{"formula": "CaSn2Bi2", "sg": "R-3m", "xc": "PET-OMAD-S (machine-learned potential)", "E_form [eV/atom]": -0.31}
{"formula": "SrCaAu2Ga2", "sg": "P-3m1, No. 164", "xc": "DFT-HSE06", "remark": "doubtful: it includes the strain energy of another functional's geometry", "E_form [eV/atom]": -0.66}
{"formula": "VMo4", "sg": "R-3m, No. 166", "xc": "vdW-DF-cx", "remark": "doubtful: it includes the strain energy of another functional's geometry", "E_form [eV/atom]": -0.09}
{"formula": "chalcopyrite GaAlAs2", "xc": "DFT-PBEsol", "E_form [eV/atom]": -0.37}